Calculated properties

compound & symmetry & functional & remark & result \\
\hline
Au4B & No. 166 & WC & - & DOS within ~0.2 eV of EF 0.335 states/eV per atom \\
FeZr2N & No. 194 & DFT-HSE06 & - & DOS within ~0.2 eV of EF 0.283 states/eV per atom; spin polarisation near the Fermi level 26.38 %; highest spin moment of any atom 2.437 Bohr magnetons \\
Ni3Cr & No. 47 & optB86b-vdW & doubtful: the cells may be in different spin or electronic states, so their differences needn't come from the stated change & DOS within ~0.2 eV of EF 1.323 states/eV per atom \\
NbTi2RuN4 & No. 160 & TPSS & - & DOS within ~0.2 eV of EF 0.333 states/eV per atom \\